{"formula": "NiCo7", "sg": "Pmm2", "case": "-1.5% (001) biaxial strain", "xc": "PBEsol", "atomic volume [Å^3/atom]": 10.1}
{"formula": "MoW2O9", "sg": "Cmmm", "case": "uniaxial strain ∥ [010]: -1%", "xc": "PBEsol", "strain-induced change in total energy [meV atom⁻¹]": 1.829, "applied uniaxial stress (σ > 0 for tension) [GPa]": -3.571}
{"formula": "HfTaC2", "sg": "P4/mmm", "xc": "PBEsol", "ΔE_f [eV atom⁻¹]": -0.87}
{"formula": "Ni4SiGe3", "sg": "Pmn21", "case": "-1.5% uniaxial strain along [001]", "xc": "SCAN", "calculated bandgap energy [eV]": 0.00}
{"formula": "GaYP2", "sg": "P-4m2", "xc": "revPBE", "m_e* [m₀]": 0.40}
{"formula": "BaSrTi2O6", "sg": "Pm", "xc": "rigid-ion Morse (force field)", "remark": "doubtful", "atomic volume [Å^3/atom]": 12.5}
{"formula": "TaLi2SbO6", "sg": "R3", "case": "pressure: 6 GPa", "xc": "PBE", "atomic volume [Å^3/atom]": 10.3}
{"formula": "TaCu3As2I2", "sg": "Cmm2", "xc": "HSE06", "calculated min. direct gap [eV]": 1.526}